Calculated properties

We ran PET-MAD-S 1.6 (machine-learned potential) on 4H-zinc sulphide (under biaxial strain of +1% in the (11-20) plane, other dimensions fixed) and found that its energy difference ΔE with respect to the unstrained lattice is 2.141 meV atom⁻¹ and its average in-plane stress (tensile positive) is 1.705 GPa.

When Ti7Nb6 (R-3m) is calculated with PET-OMat-S (machine-learned potential), the V/N is 17.7 Å^3/atom.